{"formula": "CuZn3InS5", "sg": "P1, #1", "xc": "DFT (r2SCAN)", "mass density [g/cm3]": 4.40, "energy above the convex hull of competing phases [meV/atom]": 10, "cohesive energy [eV per atom]": 3.37}
{"formula": "La17CrSn6O36", "sg": "P1, #1", "xc": "DFT (r2SCAN)", "mass density [g/cm3]": 5.96, "energy above the convex hull of competing phases [meV/atom]": 134, "cohesive energy [eV per atom]": 6.26}
{"formula": "MnIr2", "sg": "Cm, #8", "xc": "DFT (r2SCAN)", "mass density [g/cm3]": 17.36, "energy above the convex hull of competing phases [meV/atom]": 46, "cohesive energy [eV per atom]": 6.09, "DOS(EF) [per eV per atom]": 0.64}
{"formula": "Dy2InTe", "sg": "P63/mmc", "xc": "DFT (r2SCAN)", "mass density [g/cm3]": 7.92, "energy above the convex hull of competing phases [meV/atom]": 130, "DOS(EF) [per eV per atom]": 0.55}
{"formula": "Er2Rh2Th2HfO12", "sg": "C2/m", "xc": "DFT (r2SCAN)", "mass density [g/cm3]": 9.25, "energy above the convex hull of competing phases [meV/atom]": 98}
{"formula": "PuRh3", "sg": "Pm-3m, #221", "xc": "DFT (r2SCAN)", "mass density [g/cm3]": 14.15, "energy above the convex hull of competing phases [meV/atom]": -59, "cohesive energy [eV per atom]": 5.41, "DOS(EF) [per eV per atom]": 0.83}
{"formula": "wittichenite-type Cu3SbS3", "expt.": "Cu3SbS3 (skinnerite, monoclinic, P21/c): density = 5.07 g/cm³ (single crystal)", "xc": "r2SCAN+rVV10", "mass density [g/cm3]": 5.19, "energy above the convex hull of competing phases [meV/atom]": 42, "cohesive energy [eV per atom]": 3.74}
{"formula": "Cd2SnSiAs4", "sg": "I-4, #82", "xc": "r2SCAN+rVV10", "mass density [g/cm3]": 5.41, "energy above the convex hull of competing phases [meV/atom]": 2, "cohesive energy [eV per atom]": 3.08}
{"formula": "ferrous pseudobrookite (FeTi2O5)", "xc": "r2SCAN+U", "mass density [g/cm3]": 4.14, "energy above the convex hull of competing phases [meV/atom]": 2}
{"formula": "HfIrSn", "sg": "P-62m, #189", "xc": "DFT (r2SCAN)", "mass density [g/cm3]": 14.28, "energy above the convex hull of competing phases [meV/atom]": 43, "cohesive energy [eV per atom]": 6.33, "DOS(EF) [per eV per atom]": 0.17}
{"formula": "ZrPd2Al5", "sg": "I4/mmm", "xc": "DFT (r2SCAN)", "mass density [g/cm3]": 5.78, "energy above the convex hull of competing phases [meV/atom]": -5, "cohesive energy [eV per atom]": 4.72, "DOS(EF) [per eV per atom]": 0.18}
{"formula": "Ti2W", "sg": "P-3m1", "xc": "DFT (PBEsol)", "mass density [g/cm3]": 9.76, "energy above the convex hull of competing phases [meV/atom]": 34, "DOS(EF) [per eV per atom]": 1.44}
{"formula": "Ti6C3O2", "sg": "C2/m", "xc": "DFT (r2SCAN)", "mass density [g/cm3]": 4.98, "energy above the convex hull of competing phases [meV/atom]": -40, "cohesive energy [eV per atom]": 6.83, "DOS(EF) [per eV per atom]": 0.31}
{"formula": "Ni3RuSi2", "sg": "Pmc2_1, #26", "xc": "DFT (r2SCAN)", "mass density [g/cm3]": 8.07, "energy above the convex hull of competing phases [meV/atom]": -10, "cohesive energy [eV per atom]": 5.47, "DOS(EF) [per eV per atom]": 0.35}
{"formula": "Ca3ZnO", "sg": "Imma, #74", "xc": "r2SCAN+rVV10", "mass density [g/cm3]": 3.06, "energy above the convex hull of competing phases [meV/atom]": 52, "cohesive energy [eV per atom]": 3.59, "DOS(EF) [per eV per atom]": 0.55}
{"formula": "Ho2Te3", "sg": "Fddd", "xc": "r2SCAN+rVV10", "mass density [g/cm3]": 6.95, "energy above the convex hull of competing phases [meV/atom]": -102}
{"formula": "Nb3Al2", "sg": "P4/mbm", "xc": "DFT (r2SCAN)", "mass density [g/cm3]": 6.46, "energy above the convex hull of competing phases [meV/atom]": 36, "cohesive energy [eV per atom]": 5.63, "DOS(EF) [per eV per atom]": 0.37}
{"formula": "Y27GeN26", "sg": "Fm-3m, #225", "xc": "hybrid DFT (HSE06)", "mass density [g/cm3]": 5.86, "energy above the convex hull of competing phases [meV/atom]": 85}
{"formula": "Ba2AgZn3", "sg": "Cm, #8", "xc": "DFT (r2SCAN)", "mass density [g/cm3]": 6.08, "energy above the convex hull of competing phases [meV/atom]": 41, "cohesive energy [eV per atom]": 2.10, "DOS(EF) [per eV per atom]": 0.76}
{"formula": "In2Ti2O7", "sg": "Fd-3m, #227", "xc": "DFT (r2SCAN)", "mass density [g/cm3]": 5.91, "energy above the convex hull of competing phases [meV/atom]": 111, "cohesive energy [eV per atom]": 5.64}
{"formula": "La2ZrSe5", "sg": "Pnma, #62", "xc": "r2SCAN+rVV10", "mass density [g/cm3]": 6.39, "energy above the convex hull of competing phases [meV/atom]": -41, "cohesive energy [eV per atom]": 5.60}
{"formula": "CuGa2AsSe2", "sg": "I-4m2, #119", "xc": "r2SCAN+rVV10", "mass density [g/cm3]": 5.52, "energy above the convex hull of competing phases [meV/atom]": 13, "cohesive energy [eV per atom]": 3.62}
{"formula": "Ca5LaPd6", "sg": "Amm2, #38", "case": "spin-unpolarized", "xc": "DFT (r2SCAN)", "mass density [g/cm3]": 5.72, "cohesive energy [eV per atom]": 3.97, "DOS(EF) [per eV per atom]": 0.254}
{"formula": "Lu2OsIr3", "sg": "P6_3/mmc, #194", "xc": "DFT (r2SCAN)", "mass density [g/cm3]": 17.91, "energy above the convex hull of competing phases [meV/atom]": 5, "cohesive energy [eV per atom]": 7.14, "DOS(EF) [per eV per atom]": 0.82}
{"formula": "BaMgO2", "sg": "R-3m", "xc": "DFT (r2SCAN)", "mass density [g/cm3]": 5.46, "energy above the convex hull of competing phases [meV/atom]": 362, "cohesive energy [eV per atom]": 4.86}
{"formula": "Sc3Mg4Al", "sg": "P4mm, #99", "xc": "DFT (PBEsol)", "mass density [g/cm3]": 2.49, "energy above the convex hull of competing phases [meV/atom]": 18, "DOS(EF) [per eV per atom]": 0.65}
{"formula": "Sc5GeTe4", "sg": "I4/m", "xc": "r2SCAN+rVV10", "mass density [g/cm3]": 5.50, "energy above the convex hull of competing phases [meV/atom]": 24, "cohesive energy [eV per atom]": 4.81, "DOS(EF) [per eV per atom]": 0.61}
{"formula": "Hg2SeS", "sg": "R3m, #160", "xc": "r2SCAN+rVV10", "mass density [g/cm3]": 7.80, "energy above the convex hull of competing phases [meV/atom]": 40, "cohesive energy [eV per atom]": 2.02, "DOS(EF) [per eV per atom]": 0.01}
{"formula": "K6CdBr8", "sg": "Fm-3m, #225", "xc": "r2SCAN+rVV10", "mass density [g/cm3]": 3.02, "energy above the convex hull of competing phases [meV/atom]": 18, "cohesive energy [eV per atom]": 3.03}
{"formula": "PdTl2", "sg": "I4/mcm, #140", "xc": "DFT (r2SCAN)", "mass density [g/cm3]": 12.66, "energy above the convex hull of competing phases [meV/atom]": 3, "cohesive energy [eV per atom]": 2.92, "DOS(EF) [per eV per atom]": 0.40}
{"formula": "Ba24Sr11LuO36", "sg": "Pmmm, #47", "xc": "r2SCAN0", "mass density [g/cm3]": 5.95, "energy above the convex hull of competing phases [meV/atom]": 36}
{"formula": "BaCd2Sb2", "sg": "P-3m1", "xc": "r2SCAN+rVV10", "mass density [g/cm3]": 6.26, "energy above the convex hull of competing phases [meV/atom]": -59, "cohesive energy [eV per atom]": 2.78}